First-principles data

Tl$_3$VBr$_5$ [P6$_3$/mcm, hexagonal] by r2SCAN+U → maximum local moment m$_{max}$ 2.62 μ_B, saturation magnetization 0.00 T, energy change from FM to the most stable non-FM ordering -15 meV per magnetic atom
NiNbO$_4$ [C2/m, monoclinic] by r2SCAN+U → maximum local moment m$_{max}$ 1.12 μ_B
Co$_3$H [Immm, orthorhombic] by r2SCAN meta-GGA → maximum local moment m$_{max}$ 1.76 μ_B, saturation magnetization 1.76 T, magnitude of the spin polarization at the Fermi level 79 %, energy change from FM to the most stable non-FM ordering 172 meV per magnetic atom
Tl$_2$NiMnO$_6$ [Fm-3m, cubic] by DFT (PBE) → maximum local moment m$_{max}$ 2.44 μ_B, saturation magnetization 0.39 T, magnitude of the spin polarization at the Fermi level 39 %, energy change from FM to the most stable non-FM ordering 2 meV per magnetic atom
ordered MoMn$_2$In$_{0.5}$Al$_{0.5}$ [R-3m, rhombohedral] by r2SCAN meta-GGA → maximum local moment m$_{max}$ 3.51 μ_B, saturation magnetization 1.05 T, magnitude of the spin polarization at the Fermi level 40 %, energy change from FM to the most stable non-FM ordering 46 meV per magnetic atom
Sc$_3$Ti [P6$_3$/mmc, hexagonal] by DFT (PBE) → maximum local moment m$_{max}$ 0.51 μ_B, saturation magnetization 0.00 T, magnitude of the spin polarization at the Fermi level 0.0 %, energy change from FM to the most stable non-FM ordering -3 meV per magnetic atom
Cs$_7$Mn$_2$F$_{11}$ [I4/mmm, tetragonal] by r2SCAN+U → maximum local moment m$_{max}$ 4.25 μ_B, saturation magnetization 0.00 T, energy change from FM to the most stable non-FM ordering -20 meV per magnetic atom
Ce₄Na₅Cs₇F₂₄ [R3m, rhombohedral] by r2SCAN+U (remark: the magnetic order is undecided) → maximum local moment m$_{max}$ 0.93 μ_B, saturation magnetization 0.06 T, energy change from FM to the most stable non-FM ordering 0.0 meV per magnetic atom
C14 Ta$_2$Ni$_3$Si by r2SCAN meta-GGA → maximum local moment m$_{max}$ 0.57 μ_B, saturation magnetization 0.44 T, magnitude of the spin polarization at the Fermi level 5 %, energy change from FM to the most stable non-FM ordering 27.8 meV per magnetic atom
Fe$_2$BrF$_5$ [Imm2, orthorhombic] by r2SCAN+rVV10 → maximum local moment m$_{max}$ 3.90 μ_B, saturation magnetization 0.00 T, energy change from FM to the most stable non-FM ordering -181 meV per magnetic atom
ReCl5 [C2/c] by r2SCAN+rVV10 → maximum local moment m$_{max}$ 1.09 μ_B, saturation magnetization 0.00 T, energy change from FM to the most stable non-FM ordering -3 meV per magnetic atom
CaU$_2$N$_4$ [P4/mmm, tetragonal] by r2SCAN meta-GGA → maximum local moment m$_{max}$ 0.85 μ_B, saturation magnetization 0.00 T, energy change from FM to the most stable non-FM ordering -111 meV per magnetic atom
GdO(OH) [R-3m, rhombohedral] by r2SCAN+rVV10 → maximum local moment m$_{max}$ 6.84 μ_B, saturation magnetization 0.00 T, energy change from FM to the most stable non-FM ordering -4 meV per magnetic atom
MoBr$_3$ [P6$_3$/mcm, hexagonal] by r2SCAN+rVV10 → maximum local moment m$_{max}$ 1.96 μ_B, saturation magnetization 0.00 T, energy change from FM to the most stable non-FM ordering -156 meV per magnetic atom
Mn$_3$O$_4$ [I4$_1$/a, tetragonal] by r2SCAN+U → maximum local moment m$_{max}$ 4.05 μ_B, saturation magnetization 0.45 T, energy change from FM to the most stable non-FM ordering -13 meV per magnetic atom [experiment: Mn3O4 (body-centred tetragonal, I41/amd): saturation magnetisation = 0.274 T (0 K); Mn3O4 (hausmannite, I41/amd): ordered moment = 3.05 μB (for Mn, 29 K, octahedral B site)]
CsBaCrF$_5$ [I4/mmm, tetragonal] by r2SCAN+U+rVV10 → maximum local moment m$_{max}$ 2.85 μ_B, saturation magnetization 0.00 T, energy change from FM to the most stable non-FM ordering -86.9 meV per magnetic atom
Ba$_2$PdWO$_6$ [Fm-3m, cubic] by r2SCAN meta-GGA → maximum local moment m$_{max}$ 1.27 μ_B, saturation magnetization 0.00 T, energy change from FM to the most stable non-FM ordering -98 meV per magnetic atom
EuZnSi [P6$_3$/mmc, hexagonal] by r2SCAN meta-GGA → maximum local moment m$_{max}$ 6.80 μ_B, saturation magnetization 1.24 T, magnitude of the spin polarization at the Fermi level 93 %, energy change from FM to the most stable non-FM ordering 22 meV per magnetic atom
ZrVF$_6$ [Fm-3m, cubic] by r2SCAN+U → maximum local moment m$_{max}$ 2.26 μ_B, saturation magnetization 0.00 T, energy change from FM to the most stable non-FM ordering -4 meV per magnetic atom
NiFeIO$_6$ [P4$_2$nm, tetragonal] by r2SCAN+U → maximum local moment m$_{max}$ 4.00 μ_B, saturation magnetization 0.36 T, energy change from FM to the most stable non-FM ordering -41 meV per magnetic atom
Cs$_2$AgNiF$_6$ [Pmc2$_1$, orthorhombic] by r2SCAN+U → maximum local moment m$_{max}$ 1.72 μ_B, saturation magnetization 0.00 T, energy change from FM to the most stable non-FM ordering -98 meV per magnetic atom
TiFeBe$_4$ [P-3m1, trigonal] by r2SCAN meta-GGA → maximum local moment m$_{max}$ 2.35 μ_B, saturation magnetization 0.16 T, magnitude of the spin polarization at the Fermi level 10 %, energy change from FM to the most stable non-FM ordering -36 meV per magnetic atom
ScZrIn$_2$ [P4/mmm, tetragonal] by r2SCAN meta-GGA → maximum local moment m$_{max}$ 0.43 μ_B, saturation magnetization 0.07 T, magnitude of the spin polarization at the Fermi level 21 %, energy change from FM to the most stable non-FM ordering 0.0 meV per magnetic atom
Cs$_3$Mo$_2$Cl$_9$ [R3m, rhombohedral] by r2SCAN+U → maximum local moment m$_{max}$ 2.09 μ_B, saturation magnetization 0.16 T